Computed values

Formula; Space group; System; Functional; Average nearest-neighbor distance ⟨dNN⟩ [Å]; Separation of the film's two opposite outermost atomic planes [Å]; Minimum interatomic distance [Å]
GeSnSSe(11-20) surface; R3m; 6.0 Å slab; DFT-r2SCAN; 2.448; 3.883; 2.328
ZrNbC2; R-3m; (11-20) surface, 6.4 Å film; DFT-r2SCAN; 2.109; 4.762; 2.044